First-principles data

According to M11, Cs2Au2Se3S in Amm2 has a calculated smallest direct gap of 6.180 eV. According to DFT (PBEsol), Ti2W7 in P-3m1 has a bulk modulus of 271 GPa. According to hybrid DFT (HSE06), SnGe2Pb2 in Imm2, #44 has a volume of 32 Å³ per atom. At the DFT (PBEsol) level, V3Hg in Pm-3n shows a density of states within about 0.2 eV of the Fermi level of 1.566 states/eV per atom, a spin polarisation near the Fermi level of -11.57 %, a shear modulus (Hill average) of 52.79 GPa, a Young's modulus (Hill average) of 144.3 GPa, an elastic constant C11 of 313.8 GPa and an elastic constant C12 of 114.0 GPa. According to DFT (r2SCAN), GaAl4NAs4 in I-4, #82 has a hole mass (harmonic mean over directions) of 0.728 m_e. According to SevenNet-l3i5+D3(BJ) (machine-learned potential), YLaO2BrI in Imm2, #44 has a shear modulus (Hill average) of 19.37 GPa, a Young's modulus (Hill average) of 47.82 GPa, a highest zone-centre vibration of the computed cell of 556.2 cm⁻¹, an energy of mixing from Y2O2BrI and La2O2BrI in the P4mm structure of 12.56 meV/atom and a Poisson's ratio (Hill average) of 0.234. At the hybrid DFT (HSE06) level, Zn2CdMgTe4 in I-4, #82 (remark: doubtful: it includes the strain energy of another functional's geometry) shows an energy of mixing from MgZnTe2 and CdZnTe2 in the I-42d structure of 0.105 meV/atom. At the DFT (PBEsol) level, MoTiN2 in P-6, #174 (on the lattice of ZrMoN2) (remark: doubtful) shows a phonon-limited resistivity at 300 K of 44 μΩ cm.